Calculated properties

Ta3Nb2C5 [Immm], (010) surface, 4.4 Å film
functional: GGA-PBE
density of states within about 0.2 eV of the Fermi energy: 0.299 states/eV per atom

NiAs-type SnCu, (101̄0) facet, film 7.1 angstroms in thickness
functional: r²SCAN
remark: doubtful
density of states within about 0.2 eV of the Fermi energy: 0.471 states/eV per atom